Computed values

r2SCAN+rVV10 gives Ta3VTe2 (No. 99) (no spin) a calculated bandgap energy of 0.00 eV.
r2SCAN+rVV10 predicts that WSe3Br6 (No. 148) has a heat of formation of -0.35 eV per atom.
r2SCAN meta-GGA gives Mg3Au (No. 194) a shear modulus μ of 33 GPa and a Young's modulus E of 85 GPa.
PBE+D3 gives NH4HPI3 (No. 2) an atomic volume of 20.3 Å³ per atom.
DFT (PBE) predicts that ε-Ag2V4O11 has a heat of formation of -1.92 eV per atom.
DFT (PBEsol) gives VNiP (No. 129) a magnetic moment of 0.00 μB/atom.
r2SCAN, at 300 K with vibrations predicts that LiCaYF6 (No. 143) has a phonon-corrected volume V at 300 K from the r2SCAN meta-GGA of 11.72 Å³ per atom.
r2SCAN+U+V gives NiMnF4 (No. 13) (element: Ni) a mean r2SCAN linear-response U of 6.12 eV and a mean extended Hubbard parameter V for metal–ligand pairs (r2SCAN, linear response) of 0.97 eV.
HSE06 hybrid DFT gives NaBaP (No. 194) a calculated minimum direct band gap of 1.51 eV.
HSE06 hybrid DFT gives BaSr2Ag3P3 (No. 189) a calculated bandgap energy of 0.22 eV.
r2SCAN+U predicts that Ba3La2Fe3O12 (No. 1) has a heat of formation of -2.54 eV per atom.
HSE06 hybrid DFT predicts that Ge2HS4Cl (P1) has a calculated minimum direct band gap of 4.07 eV.